With r2SCAN+rVV10, we obtain for K5LiBi2 intermetallic (P63/mmc) a formation energy of -0.5 eV atom⁻¹.
With r2SCAN+rVV10, we obtain for Rb3PaPo4 (Cmmm) a formation energy of -0.9 eV atom⁻¹.
Calculations on Na2Pd(NO3)4 (P21/c) with r2SCAN yield a formation energy of -0.7 eV atom⁻¹.
Calculations on FePaGe2O8 (I-4m2) with r2SCAN+U yield a formation energy of -2.3 eV atom⁻¹.
With r2SCAN+rVV10, we obtain for Na(NH3)2Br (C2/c) a formation energy of -0.6 eV atom⁻¹.
Calculations on Nb2Mo4Zn3C3 (niobium molybdenum zinc carbide) (C2/c) with r2SCAN yield a formation energy of -0.2 eV atom⁻¹.
Calculations on SrZnIn6 intermetallic (P4/mmm) with r2SCAN yield a formation energy of -0.2 eV atom⁻¹.
With r2SCAN, we obtain for TlAgV2O6 (thallium silver vanadium oxide) (C2/c) a formation energy of -2.0 eV atom⁻¹.
Calculations on Hf4InC2As (P-6m2) with r2SCAN yield a formation energy of -0.9 eV atom⁻¹.
Calculations on In2TiTa2Se6 (indium titanium tantalum selenide) (C2/m) with r2SCAN+rVV10 yield a formation energy of -0.8 eV atom⁻¹.
Calculations on Fr3FeCl5 (I4/mcm) with r2SCAN+U+rVV10 yield a formation energy of -1.9 eV atom⁻¹.
Calculations on ScCo4In intermetallic (P63mc) with r2SCAN yield a formation energy of -0.2 eV atom⁻¹.